DFT-HSE06 run on NiMnSiO4 (Pnma) finished: calculated band-gap energy = 4.23 eV
DFT-HSE06 run on rubidium gallium oxide Rb2Ga4O7 (P-31m, trigonal) finished: calculated band-gap energy = 4.74 eV
DFT-HSE06 run on double perovskite La2ZnPtO6 finished: calculated band-gap energy = 3.40 eV
r2SCAN0 run on α-AlAsO4 finished: calculated band-gap energy = 7.68 eV